{"compound": "tetragonal Nb5S4", "space_group": "I4/m", "system": "Cl_{S}, 1 of 12 replaced", "method": "r2SCAN", "electronic density of states near the Fermi level (within about 0.4 eV) [states/eV per atom]": 0.477}
{"compound": "orthorhombic Zr2Hf4C3N3", "space_group": "Pmm2", "system": "neutral V_{Hf} (site 3 of 4), simulation box of 24 atoms", "method": "LDA", "electronic density of states near the Fermi level (within about 0.4 eV) [states/eV per atom]": 0.196}
{"compound": "triclinic Au11PtSr", "space_group": "P-1", "system": "neutral V_{Au} (site 2 of 7), simulation box of 26 atoms", "method": "HSE06", "electronic density of states near the Fermi level (within about 0.4 eV) [states/eV per atom]": 0.272}
{"compound": "tetragonal SnAgMn2Se4", "space_group": "I-42m", "system": "neutral V_{Sn}, simulation box of 32 atoms", "method": "LDA", "electronic density of states near the Fermi level (within about 0.4 eV) [states/eV per atom]": 0.165, "M_tot per cell [μ_B]": 0.000, "largest atomic spin magnetic moment [μ_B]": 4.354}
{"compound": "Pt4Ni4Ge5Si3", "space_group": "Cm", "system": "Fe substituting for Ni (next to 3 Ge and 3 Si), 1 in 8", "method": "HSE12s", "electronic density of states near the Fermi level (within about 0.4 eV) [states/eV per atom]": 0.220}
{"compound": "cubic Mn4WNb", "space_group": "F-43m", "method": "r2SCAN", "electronic density of states near the Fermi level (within about 0.4 eV) [states/eV per atom]": 0.994, "DOS spin polarization near E_F [%]": 37.99, "largest atomic spin magnetic moment [μ_B]": 1.901}
{"compound": "cubic PtCr4Mo", "space_group": "F-43m", "method": "MS1", "electronic density of states near the Fermi level (within about 0.4 eV) [states/eV per atom]": 0.914}
{"compound": "trigonal Al3NiCo2", "space_group": "P3m1", "system": "neutral V_{Ni}, simulation box of 54 atoms", "method": "PBEsol", "electronic density of states near the Fermi level (within about 0.4 eV) [states/eV per atom]": 0.697, "DOS spin polarization near E_F [%]": -36.66, "M_tot per cell [μ_B]": 21.62, "largest atomic spin magnetic moment [μ_B]": 1.338}